Computed values

DFT (r2SCAN) predicts that a (010) film of Cd2HgTe3 (about 14 Å thick ({110} on the underlying cubic axes), with S for the outermost Te) has a computed Eg (direct) of 0.853 eV.

hybrid DFT (HSE06) predicts that a (10-10) film of GaF3 (about 7 Å thick, with Cl for the outermost F) has a computed Eg (direct) of 5.840 eV.

DFT (PBEsol) gives the (010) surface of MgCdSe2 (space group Cm) (6.4 Å film) a computed Eg (direct) of 2.053 eV.

DFT (LDA) gives ScInSnF₆ (space group P3, no. 143) a computed Eg (direct) of 3.434 eV.

r²SCAN+D3(BJ) predicts that Hf₄S₅SeTe₂ (space group Pm, no. 6) has a computed Eg (direct) of 0.376 eV.

GAM gives the Sr₃CoC₃N₃ (0001) surface (space group P6₃/m, no. 176) (5.3 Å film) a computed Eg (direct) of 0.487 eV.

DFT (r2SCAN) predicts that the Bi₂S₂Se (010) surface (space group Immm, no. 71) (11.1 Å film) has a computed Eg (direct) of 1.329 eV.

HSE06+D3(BJ) predicts that ZrTiSe4 (space group C2/m) has a computed Eg (direct) of 0.445 eV.

DFT (r2SCAN) predicts that the Ag₃TeSe₄ (110) surface (space group Pmn2₁, no. 31) (11.0 Å film) has a computed Eg (direct) of 0.437 eV.

HISS gives the AgZn₂GaO₄ (100) surface (space group I4̄2m, no. 121) (4.8 Å film) a computed Eg (direct) of 2.996 eV.

hybrid DFT (HSE06) predicts that a (010)-oriented film of MgSiPAs (about 8 Å thick ({110} on the underlying tetragonal axes)) has a computed Eg (direct) of 1.585 eV.

hybrid DFT (HSE06) predicts that the Ga₃BN₂P₂ (112̄0) surface (space group P3m1, no. 156) (6.7 Å film) has a computed Eg (direct) of 2.079 eV.